Calculated properties

Formula, Case, Method, Remark, Result
a-SiO₂ with a surface OH coverage of 4.1 per nm², "tetrakis(dimethylamido)hafnium adsorbed on a full inhibitor layer of butylphosphonic acid (bound by BuPO3H2 + OH* → PC4H10O3* + H2O; 3.4 per nm²), less one molecule per cell,, supercell area 1.45 nm², p_gas = 10 Pa", transition-state theory on r2SCAN+rVV10, not checked against measurements; one patch of a glass that a learned potential made; the slab has a lower form; with estimated vibrations, "common logarithm of the fraction of sites occupied by the intact molecule at equilibrium at 250 °C, disregarding reactions -6.0"
amorphous Al2O3 with 7.2 OH per nm², "MoCl5 adsorbed on a full inhibitor layer of (dimethylamino)trimethylsilane (bound by SiMe3(NMe2) + H* → SiC3H9* + C2H7N; 2.7 per nm²), 1.11 nm² cell, gas at 10 Pa", transition-state theory on rev-vdW-DF2//r2SCAN+rVV10, not checked against measurements; one patch of a glass that a learned potential made; the slab has a lower form; with estimated vibrations, "common logarithm of the fraction of sites occupied by the intact molecule at equilibrium at 400 °C, disregarding reactions -9.2"
bare tungsten(110), "tetrakis(dimethylamido)molybdenum adsorbed on a full inhibitor layer of (dimethylamino)trimethylsilane (bound by SiMe3(NMe2) → SiC5H14N* + ½ H2; 2.0 per nm²), supercell area 1.48 nm², p_gas = 10 Pa", transition-state theory on rev-vdW-DF2//r2SCAN+rVV10, not checked against measurements; with estimated vibrations, "common logarithm of the fraction of sites occupied by the intact molecule at equilibrium at 250 °C, disregarding reactions -10.5"
amorphous Si3N4 with 4.3 NH2 and 4.3 NH per nm², "MoO2Cl2 adsorbed on a full inhibitor layer of pinacolborane (bound by HBpin + H* → BC6H12O2* + H2; 1.7 per nm²), 1.16 nm² cell, gas at 10 Pa", transition-state theory on rev-vdW-DF2//r2SCAN+rVV10, not checked against measurements; one patch of a glass that a learned potential made; the slab has a lower form; with estimated vibrations, "common logarithm of the fraction of sites occupied by the intact molecule at equilibrium at 400 °C, disregarding reactions -9.7"
amorphous HfO2 with 6.7 OH per nm², "H2 adsorbed on a full inhibitor layer of bis(dimethylamino)dimethylsilane (bound by SiMe2(NMe2)2 + H* → SiC4H12N* + C2H7N; 1.7 per nm²), 1.19 nm² cell, gas at 10 Pa", transition-state theory on HSE06-D3(BJ)//r2SCAN+rVV10, r2SCAN+rVV10 missed its lab check on layers' densities and losses; one patch of a glass that a learned potential made, "common logarithm of the fraction of sites occupied by the intact molecule at equilibrium at 250 °C, disregarding reactions -6.8"
"TiN(111), with a full layer of O in the places of the next N, and H on one O in three", "tricarbonyl(trimethylenemethane)ruthenium adsorbed on a full inhibitor layer of trimethoxy(propyl)silane (bound by Si(nPr)(OMe)3 + H* → SiC5H13O2* + CH4O; 1.8 per nm²), less one molecule per cell,, 1.62 nm² cell, gas at 10 Pa", transition-state theory on optB88-vdW//r2SCAN+rVV10, not checked against measurements; with estimated vibrations, "common logarithm of the fraction of sites occupied by the intact molecule at equilibrium at 250 °C, disregarding reactions -4.9"
bare ruthenium(0001), "triethylaluminium adsorbed on a full inhibitor layer of (dimethylamino)trimethylsilane (bound by SiMe3(NMe2) → SiC5H14N* + ½ H2; 1.9 per nm²), supercell area 1.57 nm², p_gas = 10 Pa", transition-state theory on optB88-vdW//r2SCAN+rVV10, "not checked against measurements; the inhibitors move aside, over an unknown barrier; with estimated vibrations", "common logarithm of the fraction of sites occupied by the intact molecule at equilibrium at 250 °C, disregarding reactions -5.6"
bare Mo(110), "tricarbonyl(cycloheptatriene)molybdenum adsorbed on a full inhibitor layer of bis(dimethylamino)dimethylsilane (bound by SiMe2(NMe2)2 → SiC6H17N2* + ½ H2; 2.0 per nm²), less one molecule per cell,, 1.54 nm² cell, gas at 10 Pa", transition-state theory on rev-vdW-DF2//r2SCAN+rVV10, not checked against measurements; the adsorbed molecule has taken so much charge that it has all but reacted; with estimated vibrations, "common logarithm of the fraction of sites occupied by the intact molecule at equilibrium at 250 °C, disregarding reactions 0.0"